First-principles data

RPBE predicts that hexagonal silicon carbide in No. 186 (4H phase, sheared along [1̄21̄0] on (101̄1), remaining stresses zero) has a true shear stress (at 21% shear strain) of 31.6 GPa, a true shear stress (at 24.5% shear strain) of 33.8 GPa, a true shear stress (at 28% shear strain) of 35.0 GPa, a true shear stress (at 31.5% shear strain) of 34.9 GPa and a true shear stress (at 35% shear strain) of 33.4 GPa.

r²SCAN gives an ordered alloy with Ga substituting for 1 of 6 Al atoms in aluminum nitride in No. 186 (wurtzite phase, neutral Al₅GaN₆ cell with P31m symmetry, sheared on the (101̄0) plane in the [1̄21̄0] direction, all other stresses relaxed to zero) a true shear stress (at 21% shear strain) of 20.0 GPa, a true shear stress (at 24.5% shear strain) of 20.3 GPa, a true shear stress (at 26.2% shear strain) of 20.1 GPa and a true shear stress (at 28% shear strain) of 19.4 GPa.

GGA-PBEsol gives NiAl in Pm-3m (in shear on (110) along [001], other stresses relaxed) (remark: past the first instability in r2SCAN) a true shear stress (at 21% shear strain) of 16.8 GPa, a true shear stress (at 24.5% shear strain) of 17.0 GPa, a true shear stress (at 28% shear strain) of 16.7 GPa and a true shear stress (at 31.5% shear strain) of 15.9 GPa.

r²SCAN gives cubic iridium in No. 225 (shear plane (111), shear direction [112̄], constant isotropic confining pressure 4 GPa, all other stresses relaxed, stress and strain zeroed after pressurization) a true shear stress (at 1.4% shear strain) of 3.04 GPa, a true shear stress (at 3.5% shear strain) of 7.43 GPa, a true shear stress (at 7% shear strain) of 13.8 GPa and a true shear stress (at 10.5% shear strain) of 18.6 GPa.

RPBE gives Al in Fm-3m (in shear on (001) along [110], other stresses relaxed) a true shear stress (at 1.4% shear strain) of 0.45 GPa, a true shear stress (at 3.5% shear strain) of 1.11 GPa, a true shear stress (at 7% shear strain) of 2.19 GPa, a true shear stress (at 10.5% shear strain) of 3.16 GPa, a true shear stress (at 14% shear strain) of 3.92 GPa and a true shear stress (at 17.5% shear strain) of 4.47 GPa.

r²SCAN gives an ordered alloy with Bi substituting for 1 of 16 Si atoms in silicon in No. 227 (F4̄3m Si₁₅Bi cell, zero net charge, (111)[112̄] shear deformation with all other strains free to relax) a true shear stress (at 1.4% shear strain) of 0.52 GPa, a true shear stress (at 3.5% shear strain) of 1.19 GPa, a true shear stress (at 7% shear strain) of 2.16 GPa, a true shear stress (at 10.5% shear strain) of 3.01 GPa, a true shear stress (at 14% shear strain) of 4.07 GPa and a true shear stress (at 17.5% shear strain) of 5.11 GPa.

GGA-PBEsol gives cubic molybdenum in No. 229 ((110)[001] shear loading, all other σij = 0) a true shear stress (at 21% shear strain) of 18.8 GPa, a true shear stress (at 24.5% shear strain) of 20.7 GPa, a true shear stress (at 28% shear strain) of 22.1 GPa, a true shear stress (at 31.5% shear strain) of 22.6 GPa, a true shear stress (at 33.2% shear strain) of 22.3 GPa and a true shear stress (at 35% shear strain) of 21.5 GPa.

r²SCAN predicts that cubic indium phosphide in No. 216 ((111)[112̄] shear loading, all other σij = 0) has a true shear stress (at 21% shear strain) of 3.74 GPa, a true shear stress (at 24.5% shear strain) of 4.06 GPa, a true shear stress (at 28% shear strain) of 4.32 GPa, a true shear stress (at 31.5% shear strain) of 4.55 GPa, a true shear stress (at 35% shear strain) of 4.71 GPa and a true shear stress (at 38.5% shear strain) of 4.73 GPa.

r²SCAN gives monoclinic hafnia in No. 14 (baddeleyite structure, a < b < c, β = 100°, (011)[100] shear, all other stress components relaxed) a true shear stress (at 11.8% shear strain) of 11.3 GPa.

r²SCAN gives Ru in P63/mmc (in shear on (10-10) along [0001], other stresses relaxed) a true shear stress (at 14.9% shear strain) of 18.7 GPa, a true shear stress (at 15.8% shear strain) of 17.1 GPa and a true shear stress (at 17.5% shear strain) of 11.1 GPa.

RPBE gives an ordered alloy with Be on 1 of 8 Ga sites in GaAs in F-43m (neutral Ga7BeAs8 cell of symmetry F-43m, in shear on (111) along [11-2], other stresses relaxed) a true shear stress (at 1.4% shear strain) of 0.39 GPa, a true shear stress (at 3.5% shear strain) of 0.94 GPa, a true shear stress (at 7% shear strain) of 1.81 GPa, a true shear stress (at 10.5% shear strain) of 2.63 GPa, a true shear stress (at 14% shear strain) of 3.34 GPa and a true shear stress (at 17.5% shear strain) of 3.94 GPa.

r²SCAN gives cubic aluminum arsenide in No. 216 ((111)[112̄] shear loading, all other σij = 0) a true shear stress (at 42% shear strain) of 6.80 GPa, a true shear stress (at 45.5% shear strain) of 6.80 GPa and a true shear stress (at 49% shear strain) of 6.62 GPa.

RPBE predicts that NiSi in Pnma (MnP-type structure, axes b < a < c, in shear on (010) along [100], other stresses relaxed) (remark: not well converged with the k-mesh, so an early peak may not be real) has a true shear stress (at 1.4% shear strain) of 1.66 GPa, a true shear stress (at 3.5% shear strain) of 4.09 GPa, a true shear stress (at 7% shear strain) of 7.84 GPa, a true shear stress (at 10.5% shear strain) of 10.9 GPa, a true shear stress (at 14% shear strain) of 13.1 GPa and a true shear stress (at 15.9% shear strain) of 13.5 GPa.

RPBE gives Ge in Fd-3m (in shear on (111) along [-1-12], other stresses relaxed) a true shear stress (at 1.4% shear strain) of 0.52 GPa, a true shear stress (at 3.5% shear strain) of 1.35 GPa, a true shear stress (at 7% shear strain) of 2.77 GPa, a true shear stress (at 10.5% shear strain) of 4.08 GPa, a true shear stress (at 14% shear strain) of 5.36 GPa and a true shear stress (at 17.5% shear strain) of 6.41 GPa.

RPBE gives cubic tungsten in No. 229 ((112)[1̄1̄1] shear loading, all other σij = 0) a true shear stress (at 19.2% shear strain) of 16.5 GPa and a true shear stress (at 21% shear strain) of 15.9 GPa.

r²SCAN gives cubic carbon in No. 227 ((111)[112̄] shear loading, all other σij = 0) a true shear stress (at 21% shear strain) of 83.4 GPa, a true shear stress (at 24.5% shear strain) of 90.2 GPa, a true shear stress (at 28% shear strain) of 94.8 GPa, a true shear stress (at 31.5% shear strain) of 96.9 GPa and a true shear stress (at 33.2% shear strain) of 95.4 GPa.

RPBE gives hexagonal zirconium diboride in No. 191 (AlB₂-type phase, under pure shear stress on (0001) along [21̄1̄0]) (remark: past the first instability in r2SCAN) a true shear stress (at 24.5% shear strain) of 39.0 GPa, a true shear stress (at 28% shear strain) of 39.5 GPa and a true shear stress (at 31.5% shear strain) of 38.7 GPa.

RPBE gives cubic copper in No. 225 ((111)[112̄] shear loading, all other σij = 0) a true shear stress (at 14% shear strain) of 1.98 GPa, a true shear stress (at 15.8% shear strain) of 1.94 GPa and a true shear stress (at 17.5% shear strain) of 1.86 GPa.

RPBE predicts that ZnO in P63mc (wurtzite structure, in shear on (11-20) along [0001], other stresses relaxed) has a true shear stress (at 1.4% shear strain) of 0.52 GPa, a true shear stress (at 3.5% shear strain) of 1.30 GPa, a true shear stress (at 7% shear strain) of 2.60 GPa, a true shear stress (at 10.5% shear strain) of 3.90 GPa, a true shear stress (at 14% shear strain) of 5.19 GPa and a true shear stress (at 17.5% shear strain) of 6.47 GPa.

RPBE predicts that orthorhombic titanium disilicide in No. 70 (C54-type structure, setting with b < a < c, sheared along [010] on the (001) plane, remaining stresses relaxed to zero) has a true shear stress (at 21% shear strain) of 18.5 GPa.

RPBE gives an ordered alloy with Sc substituting for 1 of 2 Ga atoms in gallium nitride in No. 186 (wurtzite-type, uncharged GaScN₂ cell with P3m1 symmetry, Sc ordered into full (0001) monolayers, shear plane (101̄0), shear direction [1̄21̄0], stress-free in all other components) a true shear stress (at 1.4% shear strain) of 0.94 GPa, a true shear stress (at 3.5% shear strain) of 2.31 GPa, a true shear stress (at 7% shear strain) of 4.41 GPa, a true shear stress (at 10.5% shear strain) of 6.12 GPa, a true shear stress (at 14% shear strain) of 7.36 GPa and a true shear stress (at 17.5% shear strain) of 8.06 GPa.

r²SCAN gives cubic platinum in No. 225 ((110)[001] shear loading, all other σij = 0) (remark: a lower, probably false magnetic state was set aside; sensitive to the electronic smearing) a true shear stress (at 1.4% shear strain) of 0.71 GPa and a true shear stress (at 3.5% shear strain) of 1.77 GPa.

GGA-PBEsol predicts that hexagonal titanium in No. 194 ((0001)[11̄00] shear loading, all other σij = 0) (remark: in r2SCAN the structure is unstable, or nearly so, even before it's strained; sensitive to the electronic smearing) has a true shear stress (at 1.4% shear strain) of 0.59 GPa, a true shear stress (at 3.5% shear strain) of 1.45 GPa, a true shear stress (at 7% shear strain) of 2.78 GPa, a true shear stress (at 10.5% shear strain) of 3.90 GPa, a true shear stress (at 14% shear strain) of 4.78 GPa and a true shear stress (at 17.5% shear strain) of 5.23 GPa.